Relaxed structures from a DFT study of Mg on Si's site at the Si core of the 90° Shockley partial in SiC (F-43m)

They can include metastable forms and reference structures, such as a clean host or a free molecule. Learned potentials proposed many of the starting structures, and made any amorphous part.

The defect in the dipole's cell (C288MgSi287, charge -1, net moment 1 μB), relaxed in r2SCAN:
576
Lattice="15.0888 -15.1411 0.0158 16.9147 15.1411 -0.0209 0 0 12.3218" pbc="T T T"
Si 17.461 -12.289 0.012
C 12.056 -10.414 0.014
Si 13.839 -9.777 0.012
C 8.443 -7.877 0.023
C 13.826 -7.883 0.01
Si 15.611 -7.255 0.007
Si 10.244 -7.239 0.011
C 15.649 -5.364 0.007
C 20.928 -5.383 0.005
Si 22.7 -4.787 0.022
Si 6.6 -4.686 0.02
Si 12.099 -4.707 0.006
Si 17.435 -4.735 0.003
C 22.753 -2.901 0.024
C 27.84 -2.916 0.007
C 6.514 -2.798 0.014
C 17.545 -2.845 0.001
Si 2.849 -2.201 0.006
C 2.607 -0.31 0.029
C 14.314 -0.31 -0.003
Si 0.808 0.32 0.004
Si 6.051 0.354 0.021
C 16.288 2.213 -0.005
C 27.269 2.159 0.007
Si 18.086 2.844 -0.007
Si 29.045 2.831 -0.004
Si 12.834 2.903 -0.004
C 18.157 4.734 0
C 23.551 4.684 0.031
C 12.872 4.77 0.003
Si 25.353 5.337 0.009
Si 14.632 5.38 0.002
Si 19.953 5.357 0.006
C 9.339 7.245 -0.006
C 14.635 7.257 0.005
C 19.966 7.254 0.004
Si 11.103 7.853 0.018
Si 16.398 7.888 0
Si 21.756 7.892 0.011
C 11.079 9.716 0.046
C 16.355 9.774 -0.004
C 21.727 9.792 0.001
Si 12.824 10.356 0.005
Si 18.118 10.408 -0.007
Si 14.465 12.908 -0.018
Si 10.93 0.51 0.126
Si 23.547 2.76 0.066
Si 24.522 -2.323 0.17
C 25.056 -0.499 0.606
Si 8.842 0.528 1.166
C 9.533 -2.743 1.267
C 26.589 -0.492 1.317
C 8.46 2.346 1.443
C 13.053 -12.935 1.548
C 20.034 -10.373 1.53
Si 16.509 -9.773 1.548
C 16.494 -7.886 1.546
C 21.776 -7.883 1.536
Si 18.264 -7.254 1.544
Si 23.546 -7.295 1.549
C 18.295 -5.371 1.544
Si 20.068 -4.755 1.545
Si 9.371 -4.653 1.527
Si 14.775 -4.726 1.548
C 20.153 -2.87 1.54
C 3.766 -2.822 1.537
C 14.888 -2.834 1.549
Si 16.701 -2.204 1.54
Si 11.363 -2.124 1.52
C 22.175 -0.381 1.49
C 16.945 -0.317 1.525
Si 18.767 0.311 1.498
Si 30.172 0.312 1.512
C 3.262 2.224 1.533
C 13.663 2.229 1.537
C 18.966 2.199 1.528
Si 20.799 2.806 1.534
Si 4.989 2.893 1.517
Si 15.435 2.853 1.538
Si 10.214 2.957 1.519
C 15.5 4.74 1.541
C 20.849 4.709 1.544
C 26.245 4.67 1.542
C 10.225 4.806 1.534
Si 6.699 5.399 1.505
Si 11.994 5.386 1.543
Si 17.277 5.368 1.541
C 17.286 7.257 1.541
Si 13.747 7.875 1.547
Si 19.065 7.887 1.543
C 13.709 9.751 1.548
C 19.024 9.78 1.536
Si 15.457 10.395 1.537
Si 20.803 10.424 1.54
C 15.361 12.28 1.524
Si 17.099 12.928 1.523
C 16.882 14.821 1.519
Si 14.816 -12.296 1.551
C 14.74 -10.407 1.55
Si 11.133 -9.8 1.556
C 11.132 -7.885 1.553
Si 7.544 -7.218 1.567
Si 12.932 -7.249 1.551
C 23.541 -5.445 1.558
C 7.544 -5.284 1.56
C 12.971 -5.349 1.551
Si 25.29 -4.838 1.625
Si 21.926 -2.272 1.554
Si 26.963 -2.328 1.555
Si 5.549 -2.175 1.585
C 5.321 -0.271 1.609
C 11.789 -0.278 1.574
Si 3.478 0.335 1.564
Si 13.52 0.337 1.552
Si 26.271 2.732 1.554
Si 22.656 5.333 1.57
C 11.989 7.248 1.555
C 22.666 7.253 1.553
C 25.261 -2.995 1.715
C 24.386 2.109 1.658
Si 23.922 0.234 1.87
C 9.189 -0.142 2.847
C 29.275 -0.335 3.012
Si 21.344 0.269 3.019
Si 27.401 0.267 2.965
Si 7.59 2.939 3.005
C 7.582 4.799 3.038
C 15.715 -12.928 3.09
Si 17.468 -12.291 3.092
C 12.052 -10.422 3.091
C 17.397 -10.405 3.087
Si 13.836 -9.781 3.089
Si 19.153 -9.766 3.08
C 8.443 -7.879 3.101
C 13.825 -7.886 3.089
C 19.134 -7.892 3.082
Si 15.609 -7.256 3.086
Si 20.896 -7.277 3.079
Si 10.237 -7.221 3.092
C 15.649 -5.366 3.086
C 20.905 -5.418 3.084
C 10.261 -5.297 3.083
Si 22.669 -4.847 3.092
Si 12.08 -4.692 3.089
Si 17.433 -4.736 3.083
Si 6.597 -4.635 3.106
C 22.677 -3.02 3.089
C 27.843 -2.903 3.103
C 6.4 -2.772 3.099
C 12.168 -2.796 3.097
C 17.541 -2.848 3.08
Si 2.845 -2.207 3.091
Si 14.023 -2.187 3.092
Si 19.329 -2.224 3.077
Mg 8.443 -2.106 3.059
C 2.615 -0.312 3.088
C 14.309 -0.304 3.11
C 19.552 -0.336 3.056
Si 0.82 0.32 3.071
Si 16.11 0.323 3.085
Si 10.902 0.386 3.08
C 16.292 2.212 3.077
C 21.662 2.157 3.097
C 27.244 2.165 3.066
C 5.834 2.334 3.063
C 11.052 2.275 3.054
Si 18.09 2.839 3.073
Si 29.034 2.821 3.062
Si 12.809 2.872 3.074
C 18.158 4.73 3.079
C 23.548 4.683 3.131
C 12.858 4.75 3.082
Si 25.353 5.335 3.09
Si 9.344 5.399 3.071
Si 14.624 5.369 3.081
Si 19.953 5.353 3.084
C 14.629 7.249 3.085
C 19.964 7.249 3.082
C 9.338 7.254 3.081
Si 11.106 7.847 3.101
Si 16.394 7.883 3.081
Si 21.755 7.894 3.089
C 11.088 9.7 3.129
C 16.351 9.769 3.078
C 21.724 9.789 3.08
Si 12.823 10.358 3.095
Si 18.114 10.403 3.076
C 18.004 12.292 3.066
Si 14.46 12.917 3.057
Si 6.027 0.47 3.211
Si 23.535 2.761 3.187
Si 24.357 -2.348 3.267
C 23.846 -0.513 3.732
Si 8.151 0.489 4.211
C 22.307 -0.502 4.405
C 26.733 -0.38 4.549
C 8.445 2.318 4.543
C 13.038 -12.939 4.624
Si 14.81 -12.301 4.628
C 14.736 -10.41 4.63
C 20.033 -10.372 4.627
Si 11.151 -9.778 4.632
Si 16.506 -9.777 4.627
C 11.142 -7.874 4.628
C 16.49 -7.889 4.626
C 21.778 -7.883 4.619
Si 18.26 -7.258 4.622
Si 23.546 -7.286 4.636
Si 7.543 -7.219 4.642
Si 12.935 -7.244 4.628
C 18.289 -5.378 4.624
C 23.543 -5.43 4.644
C 7.543 -5.298 4.637
C 12.974 -5.349 4.624
Si 20.062 -4.769 4.622
Si 14.775 -4.727 4.625
C 20.138 -2.894 4.62
C 3.751 -2.842 4.647
C 14.892 -2.839 4.624
Si 21.908 -2.329 4.611
Si 26.957 -2.272 4.633
Si 5.521 -2.182 4.62
Si 16.701 -2.205 4.621
C 16.947 -0.319 4.621
Si 3.421 0.327 4.645
Si 13.44 0.338 4.647
Si 18.746 0.314 4.603
Si 30.151 0.309 4.572
C 3.256 2.224 4.62
C 13.647 2.225 4.62
C 18.954 2.204 4.617
Si 15.428 2.846 4.617
Si 20.778 2.819 4.622
Si 26.34 2.81 4.639
Si 4.987 2.896 4.614
Si 10.202 2.902 4.589
C 15.496 4.735 4.621
C 20.841 4.718 4.629
C 26.281 4.713 4.625
C 10.218 4.771 4.607
Si 6.702 5.394 4.59
Si 11.986 5.372 4.624
Si 17.275 5.363 4.62
C 11.986 7.238 4.638
C 17.284 7.252 4.621
C 22.662 7.256 4.633
Si 13.745 7.868 4.627
Si 19.063 7.881 4.622
C 13.711 9.742 4.628
C 19.019 9.771 4.617
Si 15.456 10.396 4.617
Si 20.796 10.413 4.617
C 15.359 12.285 4.604
Si 17.099 12.929 4.605
C 16.883 14.823 4.585
Si 25.299 -4.827 4.684
Si 9.375 -4.639 4.651
C 25.276 -2.974 4.74
Si 11.272 -2.163 4.665
C 5.159 -0.297 4.676
C 11.592 -0.264 4.69
C 24.559 2.143 4.742
Si 22.649 5.343 4.652
C 9.486 -2.793 4.755
Si 24.989 0.261 4.954
C 7.84 -0.294 5.945
Si 21.517 0.26 6.049
Si 8.343 -2.162 6.09
C 19.64 -0.339 6.102
C 29.358 -0.339 6.128
Si 27.566 0.265 6.083
C 5.879 2.247 6.139
C 21.694 2.157 6.139
C 11.076 2.348 6.15
Si 7.594 2.925 6.093
C 7.58 4.787 6.124
Si 9.345 5.385 6.145
Si 14.465 12.907 6.146
C 15.709 -12.928 6.171
Si 17.462 -12.29 6.17
C 12.056 -10.415 6.174
C 17.396 -10.401 6.167
Si 13.838 -9.777 6.172
Si 19.151 -9.749 6.159
C 8.443 -7.882 6.182
C 13.825 -7.883 6.169
C 19.139 -7.874 6.162
Si 15.609 -7.254 6.167
Si 20.907 -7.258 6.159
Si 10.246 -7.244 6.176
C 10.281 -5.355 6.17
C 15.648 -5.364 6.167
C 20.928 -5.383 6.166
Si 22.699 -4.788 6.182
Si 6.6 -4.691 6.172
Si 12.09 -4.712 6.168
Si 17.434 -4.735 6.163
C 22.753 -2.901 6.184
C 27.84 -2.917 6.169
C 6.518 -2.806 6.167
C 12.22 -2.821 6.17
C 17.544 -2.846 6.161
Si 2.851 -2.202 6.18
Si 14.039 -2.199 6.168
Si 19.34 -2.222 6.152
C 2.609 -0.311 6.193
C 14.305 -0.313 6.165
Si 0.809 0.32 6.166
Si 6.064 0.344 6.162
Si 16.098 0.322 6.152
C 16.285 2.211 6.159
C 27.268 2.159 6.168
Si 18.084 2.842 6.156
Si 23.546 2.759 6.228
Si 29.045 2.831 6.156
Si 12.828 2.898 6.157
C 18.155 4.733 6.162
C 23.551 4.682 6.192
C 12.869 4.766 6.165
Si 25.353 5.336 6.169
Si 14.63 5.377 6.163
Si 19.951 5.355 6.167
C 9.339 7.241 6.157
C 14.633 7.255 6.167
C 19.964 7.252 6.165
Si 11.102 7.851 6.18
Si 16.397 7.887 6.162
Si 21.755 7.89 6.169
C 11.078 9.715 6.208
C 16.354 9.773 6.159
C 21.724 9.788 6.161
Si 12.823 10.355 6.167
Si 18.118 10.407 6.157
C 18.008 12.296 6.155
Si 24.522 -2.323 6.331
Si 10.924 0.499 6.289
C 25.056 -0.499 6.767
Si 8.819 0.496 7.315
C 26.589 -0.493 7.478
C 9.417 -2.739 7.644
C 8.453 2.315 7.62
C 13.053 -12.935 7.709
Si 14.816 -12.296 7.711
C 14.74 -10.407 7.711
C 20.033 -10.372 7.688
Si 11.135 -9.805 7.718
Si 16.509 -9.774 7.708
C 11.135 -7.896 7.718
C 16.493 -7.886 7.706
C 21.776 -7.884 7.696
Si 12.932 -7.254 7.713
Si 18.263 -7.254 7.703
Si 23.545 -7.295 7.709
Si 7.547 -7.226 7.723
C 12.973 -5.354 7.714
C 18.295 -5.371 7.703
C 23.541 -5.446 7.719
C 7.55 -5.297 7.714
Si 20.068 -4.755 7.705
Si 9.374 -4.664 7.677
Si 14.776 -4.729 7.709
C 20.153 -2.87 7.699
C 3.817 -2.813 7.719
C 14.893 -2.837 7.711
Si 21.926 -2.272 7.714
Si 26.961 -2.329 7.716
Si 11.344 -2.156 7.689
Si 16.704 -2.206 7.701
Si 5.612 -2.148 7.724
C 22.175 -0.382 7.65
C 11.762 -0.299 7.748
C 16.946 -0.318 7.687
Si 3.484 0.338 7.721
Si 13.505 0.327 7.717
Si 18.767 0.311 7.659
Si 30.172 0.312 7.673
C 3.263 2.226 7.692
C 13.653 2.221 7.7
C 18.966 2.199 7.689
Si 26.271 2.73 7.715
Si 15.429 2.849 7.7
Si 20.799 2.806 7.695
Si 4.988 2.896 7.671
Si 10.203 2.943 7.68
C 15.497 4.737 7.703
C 20.849 4.71 7.705
C 26.246 4.667 7.703
C 10.22 4.795 7.697
Si 22.656 5.332 7.73
Si 6.699 5.398 7.664
Si 11.989 5.379 7.704
Si 17.276 5.368 7.702
C 11.987 7.243 7.717
C 17.289 7.259 7.703
C 22.667 7.253 7.713
Si 13.745 7.872 7.708
Si 19.07 7.892 7.703
C 13.708 9.749 7.71
C 19.035 9.787 7.699
Si 15.457 10.395 7.699
Si 20.818 10.432 7.698
C 15.36 12.28 7.688
Si 17.098 12.929 7.689
C 16.882 14.821 7.681
Si 25.289 -4.838 7.786
C 5.34 -0.259 7.768
C 24.386 2.108 7.819
C 25.261 -2.995 7.875
Si 23.922 0.234 8.031
C 9.096 -0.273 9.055
Si 27.401 0.266 9.126
C 17.397 -10.404 9.247
Si 19.152 -9.765 9.239
C 19.133 -7.891 9.242
Si 15.611 -7.258 9.247
Si 20.896 -7.275 9.238
C 15.652 -5.368 9.247
C 20.904 -5.417 9.244
C 10.263 -5.306 9.243
Si 17.436 -4.737 9.244
C 17.545 -2.849 9.241
Si 19.331 -2.224 9.238
Si 8.602 -2.101 9.188
C 2.622 -0.308 9.247
C 19.554 -0.336 9.216
C 29.274 -0.335 9.173
Si 0.822 0.321 9.231
Si 10.869 0.347 9.247
Si 16.112 0.323 9.245
Si 21.345 0.269 9.18
C 11.019 2.239 9.217
C 16.292 2.212 9.237
C 27.244 2.165 9.228
C 5.824 2.35 9.225
Si 18.091 2.841 9.234
Si 29.035 2.819 9.224
Si 7.582 2.944 9.167
Si 12.793 2.854 9.234
C 12.848 4.736 9.243
C 18.162 4.736 9.239
C 7.58 4.801 9.198
Si 9.343 5.398 9.231
Si 14.619 5.362 9.242
Si 19.959 5.36 9.244
C 14.628 7.245 9.246
C 9.337 7.253 9.241
C 19.977 7.265 9.243
Si 16.395 7.883 9.242
Si 21.773 7.909 9.248
C 16.355 9.77 9.239
C 21.76 9.831 9.24
Si 18.121 10.407 9.236
C 18.018 12.296 9.227
Si 14.457 12.917 9.218
C 15.716 -12.927 9.25
Si 17.468 -12.29 9.252
C 12.054 -10.425 9.254
Si 13.837 -9.783 9.251
C 8.444 -7.882 9.262
C 13.827 -7.889 9.251
Si 10.241 -7.231 9.251
Si 22.669 -4.846 9.252
Si 12.086 -4.703 9.252
Si 6.654 -4.633 9.258
C 22.677 -3.019 9.25
C 27.841 -2.903 9.264
C 12.176 -2.805 9.26
C 6.642 -2.668 9.258
Si 2.863 -2.199 9.25
Si 14.033 -2.192 9.251
C 14.307 -0.307 9.269
C 21.663 2.157 9.258
Si 23.536 2.76 9.347
C 23.548 4.683 9.292
Si 25.355 5.332 9.251
Si 11.105 7.846 9.262
C 11.087 9.699 9.29
Si 12.822 10.358 9.255
Si 24.356 -2.348 9.428
Si 6.016 0.497 9.372
C 23.847 -0.513 9.893
Si 8.107 0.515 10.41
C 22.308 -0.502 10.566
C 26.732 -0.379 10.71
Si 30.151 0.309 10.732
C 8.441 2.326 10.703
Si 6.699 5.401 10.749
C 16.884 14.824 10.744
C 13.039 -12.939 10.785
Si 14.811 -12.302 10.79
C 14.737 -10.411 10.792
C 20.031 -10.366 10.789
Si 11.152 -9.78 10.795
Si 16.507 -9.777 10.789
C 11.144 -7.874 10.79
C 16.491 -7.889 10.788
C 21.777 -7.879 10.778
Si 18.261 -7.258 10.783
Si 23.546 -7.283 10.796
Si 7.546 -7.226 10.803
Si 12.939 -7.247 10.79
C 12.978 -5.352 10.787
C 18.291 -5.378 10.785
C 23.543 -5.428 10.805
C 7.55 -5.297 10.8
Si 20.062 -4.768 10.783
Si 25.298 -4.826 10.844
Si 9.367 -4.66 10.791
Si 14.781 -4.729 10.786
C 20.139 -2.894 10.782
C 3.798 -2.831 10.786
C 14.901 -2.841 10.782
C 9.41 -2.734 10.781
Si 21.908 -2.329 10.773
Si 26.956 -2.271 10.794
Si 16.708 -2.205 10.78
Si 5.57 -2.145 10.794
Si 11.309 -2.15 10.813
C 5.162 -0.282 10.841
C 11.591 -0.265 10.847
C 16.951 -0.319 10.779
Si 3.418 0.332 10.807
Si 13.447 0.34 10.805
Si 18.749 0.315 10.762
C 3.255 2.227 10.782
C 13.645 2.224 10.778
C 18.955 2.205 10.777
Si 15.429 2.847 10.776
Si 20.78 2.821 10.782
Si 26.341 2.81 10.8
Si 4.982 2.904 10.779
Si 10.198 2.904 10.755
C 15.496 4.736 10.781
C 20.843 4.721 10.789
C 26.281 4.714 10.786
C 10.217 4.771 10.766
Si 22.65 5.345 10.812
Si 11.984 5.371 10.785
Si 17.277 5.366 10.78
C 11.986 7.237 10.798
C 17.289 7.256 10.782
C 22.665 7.262 10.795
Si 13.745 7.867 10.787
Si 19.069 7.888 10.783
C 13.711 9.742 10.788
C 19.032 9.78 10.777
Si 15.456 10.396 10.777
Si 20.813 10.424 10.779
C 15.359 12.286 10.761
Si 17.099 12.931 10.761
C 25.275 -2.974 10.901
C 24.559 2.143 10.903
Si 24.989 0.261 11.115
C 7.83 -0.267 12.125
Si 8.305 -2.11 12.245
Si 21.517 0.26 12.21
Si 27.566 0.265 12.244
C 15.709 -12.928 12.332
C 17.397 -10.4 12.329
Si 19.151 -9.748 12.323
C 19.139 -7.873 12.324
Si 20.907 -7.257 12.321
C 10.278 -5.327 12.316
C 12.226 -2.816 12.315
Si 14.052 -2.194 12.321
Si 19.341 -2.221 12.314
C 19.64 -0.338 12.263
C 29.358 -0.339 12.288
Si 16.105 0.324 12.31
C 21.694 2.158 12.299
C 5.878 2.254 12.303
C 11.085 2.358 12.306
Si 7.591 2.942 12.254
C 7.577 4.798 12.281
Si 9.345 5.389 12.305
C 18.007 12.296 12.3
